Simulation summary

formula	space group	system	functional	remark	result
Ru(0001) (clean surface)	-	reaction Hf(NEtMe)4 → C12H31HfN4* + H* (by C-H scission; Hf(NEtMe)4 = tetrakis(ethylmethylamido)hafnium) at a full inhibitor layer of butanal (bound by butanal → C4H7O* + ½ H2; 3.8 per nm²), less one molecule per cell,, 1.57 nm² periodic slab, gas held at 10 Pa	transition-state theory on rev-vdW-DF2//r2SCAN+rVV10	not checked against measurements; assumes that the H is carried off; the inhibitors move aside, over an unknown barrier; with estimated vibrations	log10 of the net rate per site in s⁻¹, ignoring competing reactions (150 °C) -5.0; log10 of the net rate per site in s⁻¹, ignoring competing reactions (250 °C) -5.4; log10 of the net rate per site in s⁻¹, ignoring competing reactions (350 °C) -5.6
fluorinated bixbyite In<sub>2</sub>O<sub>3</sub>(111) with 3.4 F/nm²	-	ligand transfer F* + Si(CH3)4 → CH3* + SiF(CH3)3, which hands CH3 to a top In atom (originally bonded to 3 O and 3 F), 1.78 nm² slab cell	RPBE//r2SCAN+rVV10	r2SCAN+rVV10 missed its lab check on barriers	activation barrier (from the adsorbed state) 2.10 eV; transition-state energy (relative to the separated reactants) 2.40 eV; reverse barrier (from the adsorbed products) 1.54 eV; overall barrier (largest rise from any state to a later one, desorption included) 2.40 eV
cubic GaAs	F-43m, cubic	shear plane (111), shear direction [-1-12], remaining stresses zero	r²SCAN	-	shear modulus (at small strain) 39 GPa
atomic N adsorbed on Si0.5Ge0.5(100)-(2×1), with one H on each dimer atom	-	surface coverage 0.82 /nm²	r2SCAN+rVV10	one random arrangement of the alloy; at best metastable, as a reacted form is lower in r2SCAN+rVV10; a bond of the surface opens	net Bader charge on the adsorbate -1.97 e; vacuum level shift on adsorption 0.10 eV; magnitude of the adsorbate's Hirshfeld spin moment 0.41 μB
gaseous (SiMe2OMe)2O⁺	-	doublet, rearranged, cation of: 1,3-dimethoxytetramethyldisiloxane	ωB97X-D3(BJ)	-	zero-point energy 6.504 eV
perovskite (CaTiO<sub>3</sub>)_8 cell with 1 O missing and Sc occupying 2 of the Ti positions	-	lowest-energy configuration found, zero stress, space group P1	HSE06 on r2SCAN+rVV10 geometries	not checked against measurements	calculated band gap 4.57 eV
Σ19 (331)[1-10] symmetric tilt grain boundary in rock-salt TaC	-	-	GGA-PBEsol	not checked against measurements	work of separation 5.14 J/m²
vacuum-separated ZrO<sub>2</sub> (110) slab containing 6 cation planes and constructed from the tetragonal structure (space group P42/nmc)	-	indices w.r.t. 3.6×3.6×5.2 Å cell, O swapped for 2 Cl on both sides, 1× per side per 26 Å²	r2SCAN+rVV10	not checked against measurements; it may have no barrier to the lower form; only metastable; the k-mesh can miss a band edge	electron affinity (from the bulk band edge, face with the higher vacuum level) 4.45 eV; electron affinity (from the bulk band edge, face with the lower vacuum level) 4.42 eV
gaseous Zn(allyl)	-	name: (allyl)zinc	r2SCAN-D4//ωB97X-D3(BJ)	not checked against measurements	vertical ionization energy 7.12 eV; adiabatic ionization energy 7.04 eV; vertical electron affinity 0.97 eV; adiabatic electron affinity 1.12 eV; anion vertical detachment energy 1.16 eV
MeSO3H adsorbed on bare Mo(110)	-	non-dissociative adsorption, θ = 0.89 nm⁻²	r2SCAN+rVV10	this method missed its lab check; at best metastable, as a reacted form is lower in r2SCAN+rVV10	adsorption energy (negative if bound) -1.19 eV
gaseous HfCl4(thf)	-	name: tetrachloro(tetrahydrofuran)hafnium	ωB97M-V//ωB97X-D3(BJ)	-	Hf 5d share of the extra electron's orbital in the relaxed anion 64 %; Hf 6s share of the extra electron's orbital in the relaxed anion 11 %; Cl 3p share of the extra electron's orbital in the relaxed anion 11 %; share of the extra electron's orbital in the relaxed anion that lies outside the free atoms' occupied shells 12 %; root-mean-square radius of the extra electron's orbital in the relaxed anion 1.8 Å
ZrO<sub>2</sub>:Sr (Pca2₁, 3.12% cation-site substitution, 1.56% of O sites vacant for charge balance)	-	(001)-oriented film at +1% biaxial strain, single Zr<sub>31</sub>SrO<sub>63</sub> special quasirandom structure	DFT-LDA	not checked against measurements	mean static permittivity (at fixed strain) 25.7; static permittivity normal to the film (at fixed strain) 27.3; mean optical permittivity 5.43; static permittivity along the long axis a (at fixed strain) 22.2; static permittivity along b (at fixed strain) 27.7; static permittivity along the polar axis c (at fixed strain) 27.3
LuRuB2	Pnma	r2SCAN structure, axes b < a < c	LAK	-	ballistic conductance per area (across the (111) plane) 0.341 ×10¹⁵ S/m²
C substituting for Si at the coincidence interface of Si-terminated CoSi2(111) with Ti(0001)	-	one solute atom per 0.86 nm², matched at 7:12 surface cells, rotated by 10.9°, Ti strained by -2.2% and -2.2%	GGA-PBEsol	the same calculation in r2SCAN missed its lab check; an idealized interface, with no sites tried inside the Ti; the partner has distorted; the fracture surfaces are metastable; the interface was relaxed in a higher electronic state; a lower, rearranged form isn't counted; the conductor would break within itself first	Rice-Wang change in the work of separation per solute atom (negative if embrittling) (solute on the CoSi2 fracture surface) 1.47 eV
a-InGaZnO<sub>4</sub>	-	Zn atom (bonded to 4 O; to 5 O without the defect; 2.24 Å from the defect) at an O vacancy (charge 0; the missing O was bonded to 1 In and 3 Zn; nearest metals In at 1.5 Å, Zn at 2.0 Å, Zn at 2.1 Å, Zn at 2.2 Å and Ga at 3.9 Å)	HSE06 on r2SCAN geometries	such values missed their lab check; a learned potential made the glass	quadrupole coupling C_Q of ⁶⁷Zn -16.2 MHz
Si(100)-(2×1), with one H on each dimer atom	-	Zr atom (in C6H18N3Zr; bonded to 3 N, and to Si of the surface) of the adsorbed product of the step Si-H* + Zr(NMe2)4 → Si-Zr(NMe2)3* + HNMe2, coverage 0.85 per nm²	HSE06 ΔSCF on r2SCAN+rVV10 geometries	not checked against measurements; the product may have lower forms; less sure for a transition metal in a compound	core-level Zr 3d5/2 binding-energy shift (relative to Zr bonded to 4 N in gaseous Zr(NMe2)4) -0.18 eV
wurtzite GaN	P6<sub>3</sub>mc, hexagonal	point defect Li<sub>Ga</sub>, N↑ − N↓ equivalent to 2 μB at q = 0 and 1 μB at q = -1	HSE	such energies were too low in their lab check	vertical emission energy if radiative (electron capture at charge 0) 1.96 eV; vertical photoionization energy (hole release from charge 0) 1.25 eV
CCCH<sub>2</sub>O* → CCCHO* + H* on Cu(111)	-	-	harmonic transition-state theory on optB88-vdW//rev-vdW-DF2	the same calculation in rev-vdW-DF2 missed its lab check on barriers	log10 of the forward rate constant in s⁻¹ (200 °C) 2.6; log10 of the forward rate constant in s⁻¹ (300 °C) 4.4; log10 of the forward rate constant in s⁻¹ (400 °C) 5.8; log10 of the backward rate constant in s⁻¹ (300 °C, per site at unit coverages) 4.4
gas-phase reaction CH3NC(CH3)NCO → CH3NCCH2 + NHCO	-	-	transition-state theory on PBE0-D3(BJ)//ωB97M-V with Lindemann falloff	the same calculation in ωB97M-V missed its lab check on main-group rates	log10 of the rate constant in s⁻¹ (300 °C, in 100 Pa of N2) -2.7
one Li atom on free-standing pristine monolayer InSe	-	-	r2SCAN+rVV10	not checked against measurements	barrier to pass through the sheet from where it lands 1.16 eV
HF* → F* + H* on the Si-terminated IrSi(011) surface (b < a < c setting)	-	-	r2SCAN+rVV10//rev-vdW-DF2	the same calculation in rev-vdW-DF2 missed its lab check	activation barrier from the adsorbed reactant 0.10 eV; energy of the transition state relative to the gas-phase reactant -0.29 eV
hydrogenated amorphous silicon (a-Si:H) containing 10% hydrogen (H<sub>12</sub>Si<sub>108</sub> supercell)	-	one CO2 molecule, bottleneck of a single cell, Si16 ring, center 1.52 Å from nearest unperturbed host atom, min. contact C–H 1.97 Å	rev-vdW-DF2 on r2SCAN+rVV10 geometries	not checked against measurements; a learned potential made the glass; for the intact gas, which may also react with the glass	barrier to permeation (highest point of the easiest path through the glass, relative to the free gas) 1.45 eV; barrier to diffusion (highest point of the easiest path through the glass, relative to the lowest site) 1.27 eV
H⁺ release by C<sub>3</sub>H<sub>11</sub>N<sub>2</sub>⁺ in water to form its conjugate base C<sub>3</sub>H<sub>10</sub>N<sub>2</sub>	-	ligand, in any protonation state: 1,3-diaminopropane	r2SCAN-D4/SMD//B3LYP-D4 with 12 explicit outer waters	the method's mean absolute error on like measurements is 2.0 log units	pKa at 25 °C 8.5
the gas-phase dissociative ionization e⁻ + TaCl2Br → TaClBr⁺ + Cl + 2 e⁻	-	-	ωB97M-V//ωB97X-D3(BJ)	not checked against measurements; a ground state's spin is unsure	thermochemical threshold energy at 0 K 12.45 eV